Simulation summary

r2SCAN run on amorphous InGaZnO₄ with a low mass density of 5.24 g cm⁻³, O atom (bonded to 1 In and 2 Ga; 3.03 Å from the defect) at interstitial H (charge +1; as a hydroxyl; nearest metals Ga at 2.4 Å, Zn at 2.5 Å, Ga at 2.7 Å, Ga at 3.4 Å and Zn at 3.5 Å) (remark: such values missed their lab check; a learned potential made the glass; the sign means little, as η is near 1) finished: quadrupole coupling C_Q of ¹⁷O = -3.48 MHz, field-gradient asymmetry η = 0.95